Simulation summary

When the reaction SiBr2CH3* → SiBrCH3* + Br* on W(110) is calculated with harmonic transition-state theory on optB88-vdW//rev-vdW-DF2 (remark: the same calculation in rev-vdW-DF2 missed its lab check on barriers; further bonds break past the saddle), the log10(k_f/s⁻¹) at 200 °C is -5.3, the log10(k_f/s⁻¹) at 300 °C is -2.0 and the log10(k_f/s⁻¹) at 400 °C is 0.4.
When the reaction AlH3(N(CH3)3)* → AlH3* + N(CH3)3* on Al/Ni-terminated NiAl(110) precovered with 3.7 (Cp) per nm² (1.64 nm² cell) is calculated with harmonic transition-state theory on optB88-vdW//rev-vdW-DF2 (remark: the same calculation in rev-vdW-DF2 missed its lab check on clean surfaces' barriers; only an estimate, as no saddle converged; may be too fast, as any rise to the separated fragments isn't counted), the log10(k_f/s⁻¹) at 200 °C is 7.4, the log10(k_f/s⁻¹) at 300 °C is 8.5, the log10(k_f/s⁻¹) at 400 °C is 9.2 and the log10 of the unblocked reaction probability per gas-surface encounter at 300 °C (no blocking by the layer) is -1.0.
When the transfer of SiI from adsorbed cyclo[CH(SiI)CHCHCHCH] to the Ni-terminated (100) face of δ-Ni2Si (axis order b < a < c) to leave adsorbed Cp is calculated with harmonic transition-state theory on optB88-vdW//rev-vdW-DF2 (remark: the same calculation in rev-vdW-DF2 missed its lab check on barriers), the log10(k_f/s⁻¹) at 200 °C is 7.3, the log10(k_f/s⁻¹) at 300 °C is 8.4 and the log10(k_f/s⁻¹) at 400 °C is 9.2.
When the surface step WF6* + Si* ⟶ WF5* + SiF* on tetragonal WSi2(112) terminated by Si is calculated with harmonic transition-state theory on rev-vdW-DF2 (remark: this method missed its lab check on barriers; DFT didn't follow the whole path), the log10 of the forward rate constant in site⁻¹ s⁻¹ at 200 °C and unit coverages is 1.6, the log10 of the forward rate constant in site⁻¹ s⁻¹ at 300 °C and unit coverages is 3.5 and the log10 of the forward rate constant in site⁻¹ s⁻¹ at 400 °C and unit coverages is 4.8.
We ran harmonic transition-state theory on optB88-vdW//rev-vdW-DF2 on the splitting of adsorbed Si3H8 into adsorbed SiH3SiH2SiH2 and one hydrogen adatom on the silicon-terminated (10-11) plane of hexagonal MoSi2 (remark: the same calculation in rev-vdW-DF2 missed its lab check on barriers; the saddle has no imaginary mode on a rigid slab; the saddle is mainly another motion than the bond's breaking) and found that its log10(k_f/s⁻¹) at 200 °C is 8.7, its log10(k_f/s⁻¹) at 300 °C is 9.2, its log10(k_f/s⁻¹) at 400 °C is 9.6 and its log10 of the fraction of gas-phase collisions with the surface that lead to reaction at 300 °C is -1.9.
We ran harmonic transition-state theory on optB88-vdW//rev-vdW-DF2 on cyclo[CH(CH2CH3)CH2CH2CH2CH2]_ads → cyclo[C(CH2CH3)CH2CH2CH2CH2]_ads + H_ads at the rhodium (211) surface (remark: the same calculation in rev-vdW-DF2 missed its lab check on barriers) and found that its log10(k_f/s⁻¹) at 200 °C is 6.5, its log10(k_f/s⁻¹) at 300 °C is 7.5, its log10(k_f/s⁻¹) at 400 °C is 8.2, its log10 of the backward rate constant in site⁻¹ s⁻¹ at 300 °C and unit coverages is 5.9 and its log10 of the fraction of gas-phase collisions with the surface that lead to reaction at 300 °C is -0.1.
We ran harmonic transition-state theory on r2SCAN+rVV10//rev-vdW-DF2 on CHCC* → CH* + C2* on the Si-terminated C49-TiSi2(021) surface (a < c < b) (remark: the same calculation in rev-vdW-DF2 missed its lab check on barriers) and found that its log10(k_f/s⁻¹) at 200 °C is -4.3, its log10(k_f/s⁻¹) at 300 °C is -1.3, its log10(k_f/s⁻¹) at 400 °C is 0.8 and its log10 of the backward rate constant in site⁻¹ s⁻¹ at 300 °C and unit coverages is -1.2.
When the reaction Ru(PhEt)(chd)* → Ru(cyclo[C(CHCH3)CHCHCHCHCH])(chd)* + H* on Ru(0001) precovered with 7.5 NH per nm² (1.59 nm² cell, PhEt: ethylbenzene, chd: 1,3-cyclohexadiene) is calculated with harmonic transition-state theory on optB88-vdW//rev-vdW-DF2 (remark: the same calculation in rev-vdW-DF2 missed its lab check on clean surfaces' barriers; may be too fast, as any rise to the separated fragments isn't counted), the log10(k_f/s⁻¹) at 200 °C is 4.8, the log10(k_f/s⁻¹) at 300 °C is 6.1 and the log10(k_f/s⁻¹) at 400 °C is 7.1.
We ran harmonic transition-state theory on rev-vdW-DF2 on the reaction Al(C2H5)Br* → Al(C2H5)* + Br* on Al-terminated γ-TiAl(110) (remark: this method missed its lab check on barriers) and found that its log10(k_f/s⁻¹) at 200 °C is 11.2, its log10(k_f/s⁻¹) at 300 °C is 11.4, its log10(k_f/s⁻¹) at 400 °C is 11.5 and its log10 of the backward rate constant in site⁻¹ s⁻¹ at 300 °C and unit coverages is 12.0.
We ran harmonic transition-state theory on RPBE//rev-vdW-DF2 on the elementary step CH3N(C)CH2CCH2* + O* → CH3N(C)CH2CCH* + OH* on Ni(111) and found that its log10 of the forward rate constant in site⁻¹ s⁻¹ at 200 °C and unit coverages is 4.3, its log10 of the forward rate constant in site⁻¹ s⁻¹ at 300 °C and unit coverages is 5.9, its log10 of the forward rate constant in site⁻¹ s⁻¹ at 400 °C and unit coverages is 7.0 and its log10 of the backward rate constant in site⁻¹ s⁻¹ at 300 °C and unit coverages is 1.3.
We ran harmonic transition-state theory on r2SCAN+rVV10//rev-vdW-DF2 on the elementary step CH3CHCH2* + O* → CH2CHCH2* + OH* on Cu(111) (remark: the same calculation in rev-vdW-DF2 missed its lab check on barriers; a lower minimum lies just before the saddle) and found that its log10 of the forward rate constant in site⁻¹ s⁻¹ at 200 °C and unit coverages is 8.4, its log10 of the forward rate constant in site⁻¹ s⁻¹ at 300 °C and unit coverages is 9.1 and its log10 of the forward rate constant in site⁻¹ s⁻¹ at 400 °C and unit coverages is 9.6.
We ran harmonic transition-state theory on r2SCAN+rVV10//rev-vdW-DF2 on the transfer of CH3 from adsorbed Si(CH3)2(OC(CH3)(CHC(CH3)(O))) to the Co(0001) surface to leave adsorbed Si(CH3)(OC(CH3)(CHC(CH3)(O))) (remark: the same calculation in rev-vdW-DF2 missed its lab check on barriers; its magnetic state may differ from rev-vdW-DF2's) and found that its log10(k_f/s⁻¹) at 200 °C is 4.4, its log10(k_f/s⁻¹) at 300 °C is 5.8, its log10(k_f/s⁻¹) at 400 °C is 6.7 and its log10 of the backward rate constant in site⁻¹ s⁻¹ at 300 °C and unit coverages is 3.6.
We ran harmonic transition-state theory on optB88-vdW//rev-vdW-DF2 on the elementary step Si2H6* → 2SiH3* on silicon-terminated PtSi(011) (indexed with b < a < c) (remark: the same calculation in rev-vdW-DF2 missed its lab check on barriers) and found that its log10(k_f/s⁻¹) at 200 °C is 5.4, its log10(k_f/s⁻¹) at 300 °C is 6.5, its log10(k_f/s⁻¹) at 400 °C is 7.4, its log10 of the backward rate constant in site⁻¹ s⁻¹ at 300 °C and unit coverages is -5.8 and its log10 of the fraction of gas-phase collisions with the surface that lead to reaction at 300 °C is -4.7.
When the surface reaction SiCl3N(C(CH3)(NCH(CH3)2))(CH(CH3)2)(ads) → iPr-amd(ads) + SiCl3(ads) on the Co/Si termination of CoSi(100) (iPr-amd: N,N'-diisopropylacetamidinate) is calculated with harmonic transition-state theory on optB88-vdW//rev-vdW-DF2 (remark: the same calculation in rev-vdW-DF2 missed its lab check on barriers; a lower, chelated state may have been missed; only an estimate, as no saddle converged; further bonds break past the saddle), the log10(k_f/s⁻¹) at 200 °C is 2.4, the log10(k_f/s⁻¹) at 300 °C is 3.9 and the log10(k_f/s⁻¹) at 400 °C is 5.0.
When the TiSi(210) surface reaction SiH3CH3* → SiH2CH3* + H* (Si-terminated slab, cell edges b < c < a) is calculated with harmonic transition-state theory on r2SCAN+rVV10//rev-vdW-DF2 (remark: the same calculation in rev-vdW-DF2 missed its lab check on barriers), the log10(k_f/s⁻¹) at 200 °C is 10.6, the log10(k_f/s⁻¹) at 300 °C is 11.1, the log10(k_f/s⁻¹) at 400 °C is 11.4, the log10 of the backward rate constant in site⁻¹ s⁻¹ at 300 °C and unit coverages is 9.3 and the log10 of the fraction of gas-phase collisions with the surface that lead to reaction at 300 °C is 0.0.
When Ta(NH2)F3_ads → Ta(HF)(NH)F2_ads on TaN(10-11) (ε phase, N surface termination) is calculated with harmonic transition-state theory on optB88-vdW//rev-vdW-DF2 (remark: the same calculation in rev-vdW-DF2 missed its lab check on barriers), the log10(k_f/s⁻¹) at 200 °C is -7.0, the log10(k_f/s⁻¹) at 300 °C is -3.2, the log10(k_f/s⁻¹) at 400 °C is -0.5 and the log10(k_−1/s⁻¹), reverse step, T = 300 °C is 7.7.